Calculated properties

InP (F-43m) at 6.25% N occupancy of the P site (1.2×10²¹ N atoms per cm³), periodic doping, neutral charge state, lattice vectors held at pristine r2SCAN+rVV10 values, SOC off | r²SCAN (remark: not checked against measurements) | host-band free-carrier count per dopant: 0.00
heavily S-doped ZnO (P6₃mc) at a doping level of 5.9×10²⁰ cm⁻³ (1.39% of O replaced), periodic dopants in charge state q = 0, undoped lattice parameters from r2SCAN, w/o SOC | TASK on r2SCAN geometries (remark: not checked against measurements) | host-band free-carrier count per dopant: 0.00
Sn-substituted AlN (P63mc, Al-site dopant fraction 2.78%, dopant concentration 1.3×10²¹ cm⁻³), periodic dopants in charge state q = 0, undoped lattice parameters from r2SCAN, w/o SOC | HSE06 on r2SCAN geometries (remark: not checked against measurements; one dopant per cell can't show mixed charge states) | host-band free-carrier count per dopant: 0.00
β-Ga2O3 (space group C2/m) doped with 3.2×10²¹ cm⁻³ As (8.33% substitution on the Ga sublattice), neutral dopants periodically arranged on C_s sites with 6-fold oxygen coordination, undoped lattice constants from r2SCAN, SOC omitted | r²SCAN (remark: not checked against measurements; one dopant per cell can't show mixed charge states) | host-band free-carrier count per dopant: 0.00
cubic ZnS (F-43m) doped with Ga on 6.25% of the Zn sites (1.6×10²¹ cm⁻³), periodic dopants in charge state q = 0, undoped lattice parameters from r2SCAN, w/o SOC | TASK on r2SCAN geometries (remark: not checked against measurements; one dopant per cell can't show mixed charge states) | host-band free-carrier count per dopant: 0.00
technetium-doped 2H-WSe2 (P63/mmc) at a doping level of 6.7×10²⁰ atoms/cm³ (4.17% W-site substitution), bulk layered host, neutral dopants in periodic supercell geometry, lattice held at undoped r2SCAN+rVV10 values, site sym. mm2, w/o SOC | LAK on r2SCAN+rVV10 geometries (remark: not checked against measurements; another form is close in energy, and other methods may prefer it; one dopant per cell can't show mixed charge states) | host-band free-carrier count per dopant: 0.00
C-substituted InSb (F-43m, 1.56% C occupancy on the In site, 2.3×10²⁰ cm⁻³), periodic doping, neutral charge state, lattice vectors held at pristine r2SCAN+rVV10 values, SOC off | TASK on r2SCAN geometries (remark: not checked against measurements; one dopant per cell can't show mixed charge states) | host-band free-carrier count per dopant: 0.00
Ge_Ti-doped TiO2 anatase (I41/amd) at 1.56% Ti-site occupancy (4.6×10^20 cm^-3), periodic dopants in charge state q = 0, undoped lattice parameters from r2SCAN, w/o SOC | LAK on r2SCAN geometries (remark: not checked against measurements) | host-band free-carrier count per dopant: 0.00
In-doped cubic ZnS (F-43m) with 1.56% of the Zn sites substituted (4.0×10²⁰ cm⁻³), periodic dopants in charge state q = 0, undoped lattice parameters from r2SCAN, w/o SOC | TASK on r2SCAN geometries (remark: not checked against measurements; one dopant per cell can't show mixed charge states) | host-band free-carrier count per dopant: 0.00
B-substituted AlN (P63mc, Al-site dopant fraction 2.78%, dopant concentration 1.3×10²¹ cm⁻³), periodic dopants in charge state q = 0, undoped lattice parameters from r2SCAN, w/o SOC | r²SCAN (remark: not checked against measurements) | host-band free-carrier count per dopant: 0.00
Tl-substituted GaP (F-43m, 3.12% Tl occupancy on the Ga site, 7.7×10²⁰ cm⁻³), periodic dopants in charge state q = 0, undoped lattice parameters from r2SCAN, w/o SOC | TASK on r2SCAN geometries (remark: not checked against measurements) | host-band free-carrier count per dopant: 0.00
Mo_Ge-doped rutile-type GeO2 (P42/mnm) at 4.17% Ge-site occupancy (1.5×10^21 cm^-3), periodic dopants in charge state q = 0, undoped lattice parameters from r2SCAN, w/o SOC | HSE06 on r2SCAN geometries (remark: not checked against measurements; one dopant per cell can't show mixed charge states) | host-band free-carrier count per dopant: 0.00
3C-SiC (F-43m) with V on 1.56% of the Si sites (7.6×10²⁰ cm⁻³), periodic array of neutral dopants, at the undoped r2SCAN lattice, site symmetry -42m, no spin-orbit coupling | TASK on r2SCAN geometries (remark: not checked against measurements; another form is close in energy, and other methods may prefer it; one dopant per cell can't show mixed charge states) | host-band free-carrier count per dopant: 0.00
O-substituted 4H-SiC (P63mc, 2.78% of Si atoms replaced, dopant density 1.3×10²¹ cm⁻³), neutral dopants in a periodic supercell, hexagonal site with 4 C neighbours, lattice fixed at the undoped host's r2SCAN values, site symmetry m, without spin-orbit coupling | r²SCAN (remark: not checked against measurements; another form is close in energy, and other methods may prefer it; one dopant per cell can't show mixed charge states) | host-band free-carrier count per dopant: 0.00
magnesium-doped 3C-SiC (F-43m) with [Mg_Si] = 7.6×10²⁰ cm⁻³ (1.56% of that sublattice), periodic dopants in charge state q = 0, undoped lattice parameters from r2SCAN, w/o SOC | TASK on r2SCAN geometries (remark: not checked against measurements; one dopant per cell can't show mixed charge states) | host-band free-carrier count per dopant: 0.00
Hf_Mg-doped MgZnO2 (Pmc21) at 12.5% site fraction, 2.6×10²¹ Hf/cm³, ordered alloy, neutral dopants (periodic supercell), pristine r2SCAN lattice, site symmetry C_s, spin-orbit coupling excluded | HSE06 on r2SCAN geometries (remark: not checked against measurements; the host is distorted throughout the cell; one dopant per cell can't show mixed charge states) | host-band free-carrier count per dopant: 0.00
Bi-substituted GaN (P63mc, N-site dopant fraction 2.78%, dopant concentration 1.2×10²¹ cm⁻³), periodic dopants in charge state q = 0, undoped lattice parameters from r2SCAN, w/o SOC | r²SCAN (remark: not checked against measurements) | host-band free-carrier count per dopant: 0.00
InAlP2:Ge (P-4m2, [Ge] = 3.4×10²⁰ cm⁻³, 3.12% of In sites), ordered alloy, periodically repeated neutral dopants, lattice constants fixed at the undoped r2SCAN values, no SOC | TASK on r2SCAN geometries (remark: not checked against measurements; one dopant per cell can't show mixed charge states) | host-band free-carrier count per dopant: 0.00
oxygen-doped 2H-MoS2 (P63/mmc) at a doping level of 7.7×10²⁰ atoms/cm³ (2.08% S-site substitution), layered bulk, neutral dopants in a periodic supercell, undoped r2SCAN+rVV10 lattice parameters, without SOC | HSE06 on r2SCAN+rVV10 geometries (remark: not checked against measurements) | host-band free-carrier count per dopant: 0.00 | calculated E_g (undoped host): 1.489 eV
Zn2SnO4 (P4122) with 12.5% Si substitution for Sn (1.5×10²¹ cm⁻³), periodic dopants in charge state q = 0, undoped lattice parameters from r2SCAN, w/o SOC | r²SCAN (remark: not checked against measurements) | host-band free-carrier count per dopant: 0.00
R3m InGaZnO4 with 11.1% of the Ga atoms replaced by As (1.4×10²¹ cm⁻³), crystal with separate Ga and Zn layers, neutral dopants in a periodic supercell, undoped r2SCAN lattice parameters, C_s site symmetry, without SOC | TASK on r2SCAN geometries (remark: not checked against measurements; another form is close in energy, and other methods may prefer it; one dopant per cell can't show mixed charge states) | host-band free-carrier count per dopant: 0.00
GaAs (F-43m) with Sc on 1.56% of the Ga sites (3.4×10²⁰ cm⁻³), periodic array of neutral dopants, at the undoped r2SCAN lattice, no spin-orbit coupling | TASK on r2SCAN geometries (remark: not checked against measurements) | host-band free-carrier count per dopant: 0.00
Sn_Ge-doped rutile-type GeO2 (P42/mnm) at 4.17% Ge-site occupancy (1.5×10^21 cm^-3), periodic dopants in charge state q = 0, undoped lattice parameters from r2SCAN, w/o SOC | HSE06 on r2SCAN geometries (remark: not checked against measurements) | host-band free-carrier count per dopant: 0.00 | calculated E_g (undoped host): 3.720 eV | calculated HOMO–LUMO gap of the doped supercell over the sampled k-points: 3.817 eV
Bi-doped 4H-SiC (P6₃mc, 0.781% of Si sites substituted, 3.8×10²⁰ cm⁻³), neutral impurity under periodic boundary conditions, cubic-like (k) site surrounded by 4 C, site-symmetry group 3m, cell held at the undoped r2SCAN lattice, without spin-orbit coupling | TASK on r2SCAN geometries (remark: not checked against measurements; another form is close in energy, and other methods may prefer it; one dopant per cell can't show mixed charge states) | host-band free-carrier count per dopant: 0.00
Zn2SnO4 (P4122) with 25% Si substitution for Sn (3.1×10²¹ cm⁻³), periodic dopants in charge state q = 0, undoped lattice parameters from r2SCAN, w/o SOC | r²SCAN (remark: not checked against measurements) | host-band free-carrier count per dopant: 0.00